DFT results

## Ni<sub>3</sub>Mn<sub>2</sub>Ti(PO<sub>4</sub>)<sub>6</sub> (P1, #1)
r2SCAN+U results
electron effective mass for density of states calculations: 12 m0
conduction-band effective DOS at 300 K: 1.1e+21 cm⁻³
energy difference from the first conduction band to the next with the same spin: 0.26 eV
hole effective mass m<sub>h</sub>*: 38 m0
valence band DOS mass: 12 m0
N<sub>v</sub> at 300 K: 1.1e+21 cm⁻³

## C<sub>15</sub>H<sub>18</sub>ClNO (P-1, #2)
r2SCAN+rVV10 results
shortest C–H distance: 1.08 Å
shortest C–C bond length: 1.34 Å
shortest O–N distance: 1.43 Å
shortest C–Cl distance: 1.75 Å